First-principles data

According to DFT (r2SCAN), interstitial Zn in Nb3SiC (Cmcm) has a change of the cell's net moment with one Zn atom added of 0.00 μB.
According to DFT (r2SCAN), interstitial Zn in SrLaNi8B2 (P6/mmm) has a change of the cell's net moment with one Zn atom added of 0.00 μB.
According to DFT (r2SCAN), Zn at an interstitial site in hexagonal Ni7B3 (No. 186) has a change of the cell's net moment with one Zn atom added of 0.00 μB.